First-principles data

| Compound | Symmetry | Method | Result |
|---|---|---|---|
| LaHf2Fe9 | R-3m | r²SCAN | density of states at the Fermi level 0.52 per eV per atom |
| La6AgSi2 | Immm | r²SCAN | volume magnetization μ_0M 0.020 T; DOS spin polarization at E_F -7 % |
| dilithium tetrafluoroberyllate | R-3 | r2SCAN + spin-orbit coupling | valence-band spin splitting Δ_v 0.00 meV; valence-band spin-splitting constant 0.00 eV Å; spin-splitting energy ΔE (CB) 0.00 meV; linear spin-splitting coefficient of the conduction band 0.00 eV Å |
| C6H16I2N2Pt | C2/c | r2SCAN+rVV10 | avg. Bader charge (N) -1.01 e; avg. Bader charge (H) 0.05 e; avg. Bader charge (Pt) 0.29 e; avg. Bader charge (C) 0.27 e; avg. Bader charge (I) -0.35 e |